r²SCAN+U run on RbCo2F6 [#12] finished: minimum cobalt–fluorine bond distance d_min = 1.97 Å, minimum rubidium–fluorine bond distance d_min = 2.81 Å
r2SCAN meta-GGA run on Sr2PtHfO6 [#12] finished: hole eff. mass (b direction) = 2.3 mₑ, m_h at 10° to the (001) plane normal = 2.5 mₑ, m_h at 10° to [100] = 3.4 mₑ